Q: What does r²SCAN-D4/SMD//B3LYP-D4 with no outer waters give for the aqueous conversion of [Fe(C2H7O7P2)(OH)(H2O)4]⁺ (octahedral, sextet, ligand bound by 1 phosphoryl O, protonated at alcohol O and phosphoryl O ×3) to [Fe(C2H6O7P2)(H2O)4]⁺ (octahedral, sextet, ligand bound by 2 phosphoryl O, protonated at alcohol O and phosphoryl O ×2) (balanced by liquid water; ligand, in any protonation state: 1-hydroxyethane-1,1-diphosphonate) (remark: not checked against measurements)?
A: The standard free energy change ΔG° at 25 °C is -12.0 kJ mol⁻¹.

Q: What does LC-ωPBE-D3(BJ)/SMD//B3LYP-D4 with no outer waters give for the aqueous conversion of [CoF(OH)(H2O)4]⁺ (octahedral, singlet) to [CoF(OH)(H2O)4]⁺ (octahedral, quintet) (remark: not checked against measurements)?
A: The standard free energy change ΔG° at 25 °C is -1.8 kJ mol⁻¹.

Task: estimate the LC-ωPBE-D3(BJ)/SMD//B3LYP-D4 with no outer waters result for the aqueous conversion of [Ti(C4H5O4)(OH)3(H2O)] (distorted octahedral, singlet, ligand bound by 2 carboxyl O, protonated at carboxyl O) to [Ti(C4H5O4)(OH)3(H2O)2] (octahedral, singlet, ligand bound by 1 carboxyl O, protonated at carboxyl O) (balanced by liquid water; ligand, in any protonation state: succinate) (remark: not checked against measurements).
Answer: standard free energy change ΔG° at 25 °C 3.9 kJ mol⁻¹

Q: What does r²SCAN-D4/SMD//B3LYP-D4 with no outer waters give for the aqueous conversion of [Mn(NO3)(OH)(H2O)4] (octahedral, sextet, ligand bound by 1 O) to [Mn(NO3)(OH)(H2O)2] (trigonal bipyramidal, sextet, ligand bound by 2 O) (balanced by liquid water; ligand, in any protonation state: nitrate) (remark: not checked against measurements)?
A: The standard free energy change ΔG° at 25 °C is 3.0 kJ mol⁻¹.

Q: What does PBE0-D3(BJ)/SMD//B3LYP-D4 with no outer waters give for the aqueous conversion of [Ga(C3H2O4)2(H2O)2]⁻ (octahedral, singlet, ligand bound by 4 carboxyl O) to [Ga(C3H2O4)(C3H3O4)(OH)(H2O)2]⁻ (octahedral, singlet, ligand bound by 3 carboxyl O, protonated at carboxyl O) (balanced by liquid water; ligand, in any protonation state: malonate) (remark: not checked against measurements)?
A: The standard free energy change ΔG° at 25 °C is 29.5 kJ mol⁻¹.

Q: What does ωB97M-V/SMD//B3LYP-D4 with no outer waters give for the aqueous conversion of [Hg(NO3)(H2O)5]⁺ (octahedral, singlet, ligand bound by 1 O) to [Hg(NO3)(H2O)4]⁺ (octahedral, singlet, ligand bound by 2 O) (balanced by liquid water; ligand, in any protonation state: nitrate) (remark: not checked against measurements)?
A: The standard free energy change ΔG° at 25 °C is -8.9 kJ mol⁻¹.

Task: estimate the ωB97M-V/SMD//B3LYP-D4 with no outer waters result for the aqueous conversion of [Ag(H2O)5]⁺ (trigonal bipyramidal, singlet) to [Ag(H2O)3]⁺ (trigonal planar, singlet) (balanced by liquid water) (remark: not checked against measurements; a structure keeps a stray imaginary mode).
Answer: standard free energy change ΔG° at 25 °C -5.5 kJ mol⁻¹

Q: What does PBE0-D3(BJ)/SMD//B3LYP-D4 with no outer waters give for the aqueous conversion of [Cu(C3H3O4)(H2O)4]⁺ (square pyramidal, doublet, ligand bound by 1 carboxyl O, protonated at carboxyl O) to [Cu(C3H3O4)(H2O)3]⁺ (square pyramidal, doublet, ligand bound by 2 carboxyl O, protonated at carboxyl O) (balanced by liquid water; ligand, in any protonation state: malonate) (remark: not checked against measurements)?
A: The standard free energy change ΔG° at 25 °C is -1.8 kJ mol⁻¹.

Task: estimate the r²SCAN-D4/SMD//B3LYP-D4 with no outer waters result for the aqueous conversion of [La(C2H4O7P2)(H2O)5]⁻ (distorted dodecahedral, singlet, ligand bound by 3 phosphoryl O, protonated at alcohol O) to [La(C2H4O7P2)(H2O)4]⁻ (pentagonal bipyramidal, singlet, ligand bound by 3 phosphoryl O, protonated at alcohol O) (balanced by liquid water; ligand, in any protonation state: 1-hydroxyethane-1,1-diphosphonate) (remark: not checked against measurements).
Answer: standard free energy change ΔG° at 25 °C -6.4 kJ mol⁻¹

Task: estimate the PBE0-D3(BJ)/SMD//B3LYP-D4 with no outer waters result for the aqueous conversion of [Cu(NH2OH)2(H2O)4]²⁺ (octahedral, doublet, ligand bound by 1 O on N and 1 amine N, protonated at O on N and amine N) to [Cu(NH2OH)2(H2O)4]²⁺ (octahedral, doublet, ligand bound by 2 amine N, protonated at O on N ×2) (ligand, in any protonation state: hydroxylamine) (remark: not checked against measurements).
Answer: standard free energy change ΔG° at 25 °C 1.9 kJ mol⁻¹

Task: estimate the r²SCAN-D4/SMD//B3LYP-D4 with no outer waters result for the aqueous conversion of [Ba(HO2)(OH)(H2O)6] (distorted dodecahedral, singlet, ligand bound by 1 O, protonated at O) to [Ba(HO2)(OH)(H2O)3] (trigonal prismatic, singlet, ligand bound by 1 O and 1 OH, protonated at coordinated O) (balanced by liquid water; ligand, in any protonation state: peroxide) (remark: not checked against measurements).
Answer: standard free energy change ΔG° at 25 °C 4.3 kJ mol⁻¹

Q: What does PBE0-D3(BJ)/SMD//B3LYP-D4 with no outer waters give for the aqueous conversion of [Al(C2H4NO2)(OH)(H2O)3]⁺ (octahedral, singlet, ligand bound by 1 amine N and 1 carboxyl O) to [Al(C2H5NO2)(OH)2(H2O)3]⁺ (octahedral, singlet, ligand bound by 1 carboxyl O, protonated at amine N) (balanced by liquid water; ligand, in any protonation state: glycinate) (remark: not checked against measurements)?
A: The standard free energy change ΔG° at 25 °C is 22.6 kJ mol⁻¹.

Q: What does ωB97M-V/SMD//B3LYP-D4 with no outer waters give for the aqueous conversion of [Cu(NH3)3(H2O)2]²⁺ (square pyramidal, doublet) to [Cu(NH3)3(H2O)]²⁺ (square planar, doublet) (balanced by liquid water) (remark: not checked against measurements)?
A: The standard free energy change ΔG° at 25 °C is 7.9 kJ mol⁻¹.

Task: estimate the r²SCAN-D4/SMD//B3LYP-D4 with no outer waters result for the aqueous conversion of [Mn(OH)2(H2O)3] (distorted trigonal bipyramidal, sextet) to [Mn(OH)2(H2O)] (trigonal planar, sextet) (balanced by liquid water) (remark: not checked against measurements).
Answer: standard free energy change ΔG° at 25 °C 21.7 kJ mol⁻¹

Q: What does ωB97M-V/SMD//B3LYP-D4 with 12 explicit outer waters and a learned potential's vibrations give for the aqueous conversion of C3H6NO2S⁻ (singlet, protonated at thiol S) to C3H6NO2S⁻ (singlet, protonated at amine N) (ligand, in any protonation state: L-cysteinate) (remark: not checked against measurements; unsure by about 10 kJ/mol)?
A: The standard free energy change ΔG° at 25 °C is 3.0 kJ mol⁻¹.

Q: What does LC-ωPBE-D3(BJ)/SMD//B3LYP-D4 with no outer waters give for the aqueous conversion of [B(C2H4NO2)(OH)2] (tetrahedral, singlet, ligand bound by 1 amine N and 1 carboxyl O) to [B(C2H5NO2)(OH)3] (tetrahedral, singlet, ligand bound by 1 carboxyl O, protonated at amine N) (balanced by liquid water; ligand, in any protonation state: glycinate) (remark: not checked against measurements)?
A: The standard free energy change ΔG° at 25 °C is 30.2 kJ mol⁻¹.

Task: estimate the r²SCAN-D4/SMD//B3LYP-D4 with no outer waters result for the aqueous conversion of [Cu(CH3S)(H2O)4]⁺ (square pyramidal, doublet, ligand bound by 1 thiol S) to [Cu(CH3S)(H2O)3]⁺ (tetrahedral, doublet, ligand bound by 1 thiol S) (balanced by liquid water; ligand, in any protonation state: methanethiolate) (remark: not checked against measurements).
Answer: standard free energy change ΔG° at 25 °C -1.1 kJ mol⁻¹

Task: estimate the r²SCAN-D4/SMD//B3LYP-D4 with no outer waters result for the aqueous conversion of [Mn(OH)3(H2O)]⁻ (distorted tetrahedral, sextet) to [Mn(OH)3]⁻ (trigonal planar, sextet) (balanced by liquid water) (remark: not checked against measurements).
Answer: standard free energy change ΔG° at 25 °C 11.0 kJ mol⁻¹

Task: estimate the r²SCAN-D4/SMD//B3LYP-D4 with no outer waters result for the aqueous conversion of [Cu(C6H6NO6)(H2O)]²⁻ (roughly tetrahedral, singlet, ligand bound by 1 amine N and 2 carboxyl O) to [Cu(C6H6NO6)]²⁻ (tetrahedral, singlet, ligand bound by 1 amine N and 3 carboxyl O) (balanced by liquid water; ligand, in any protonation state: nitrilotriacetate) (remark: not checked against measurements).
Answer: standard free energy change ΔG° at 25 °C 5.9 kJ mol⁻¹

Q: What does ωB97M-V/SMD//B3LYP-D4 with no outer waters give for the aqueous conversion of [MoOF3(OH)2]²⁻ (octahedral, doublet) to [MoO2F3]²⁻ (trigonal bipyramidal, doublet) (balanced by liquid water) (remark: not checked against measurements)?
A: The standard free energy change ΔG° at 25 °C is 17.4 kJ mol⁻¹.

Q: What does LC-ωPBE-D3(BJ)/SMD//B3LYP-D4 with no outer waters give for the aqueous conversion of [WO2(C6H5O3)(OH)(H2O)] (distorted octahedral, singlet, ligand bound by 1 carbonyl O and 1 phenolic O) to [WO2(C6H5O3)(OH)] (trigonal bipyramidal, singlet, ligand bound by 1 carbonyl O and 1 phenolic O) (balanced by liquid water; ligand, in any protonation state: maltolate) (remark: not checked against measurements)?
A: The standard free energy change ΔG° at 25 °C is 8.3 kJ mol⁻¹.

Q: What does r²SCAN-D4/SMD//B3LYP-D4 with no outer waters give for the aqueous conversion of [Sc(H3SiO4)(H2O)5]²⁺ (octahedral, singlet, ligand bound by 1 O, protonated at O ×3) to [Sc(H3SiO4)(H2O)7]²⁺ (dodecahedral, singlet, ligand bound by 1 O, protonated at O ×3) (balanced by liquid water; ligand, in any protonation state: silicate) (remark: not checked against measurements)?
A: The standard free energy change ΔG° at 25 °C is 25.4 kJ mol⁻¹.

Task: estimate the ωB97M-V/SMD//B3LYP-D4 with no outer waters result for the aqueous conversion of [La(C4H4O6)(H2O)7]⁺ (capped square antiprismatic, singlet, ligand bound by 2 carboxyl O, protonated at alcohol O ×2) to [La(C4H4O6)(H2O)6]⁺ (dodecahedral, singlet, ligand bound by 2 carboxyl O, protonated at alcohol O ×2) (balanced by liquid water; ligand, in any protonation state: L-tartrate) (remark: not checked against measurements).
Answer: standard free energy change ΔG° at 25 °C -5.5 kJ mol⁻¹

Q: What does r²SCAN-D4/SMD//B3LYP-D4 with no outer waters give for the aqueous conversion of [MnCl2(H2O)4] (octahedral, sextet) to [MnCl2(H2O)3] (trigonal bipyramidal, sextet) (balanced by liquid water) (remark: not checked against measurements)?
A: The standard free energy change ΔG° at 25 °C is -0.4 kJ mol⁻¹.